Calculated properties

| Compound | Symmetry | Case | Functional | Remark | Direction-averaged ordinary low-field Hall coefficient RH at 295 K (negative for electrons) [×10⁻¹⁰ m³/C] |
|---|---|---|---|---|---|
| As₆Cd₂La₃ | C2/m, monoclinic | r2SCAN structure, axes b < c < a | r²SCAN + spin-orbit coupling + Boltzmann transport with a constant mean free path | the same calculation in r2SCAN missed its lab check; the mean Hall coefficient's sign depends on the scattering that is assumed; so anisotropic that a polycrystal's value can lie far from the mean; numerically unsure, as it hardly conducts in one direction | -22.6 |